{"compound": "WNbSi4", "system": "thin (010)-oriented layer, ~12 Å thick ({001} of the parent tetragonal lattice), outermost Si replaced by Ge", "method": "PBE", "work function [eV]": 4.34}